Computed values

| Crystal | Case | Method | Remark | Fermi contact term of the ¹¹⁹Sn hyperfine interaction [MHz] | A_dip(¹¹⁹Sn) (A∥ = A_iso + 2A_dip) [MHz] |
|---|---|---|---|---|---|
| rutile SnO2 | N(O) defect, charge +1, spin 1, about Cs symmetry, nucleus: Sn with 6 O at 2.05 to 2.11 Å, 4.96 Å from the atom with the most spin, mean of 2 alike | DD-PBE0 on HSE06 geometries | this charge is never the stable one; the isotropic part lacks core polarization | 14.7 | -0.83 |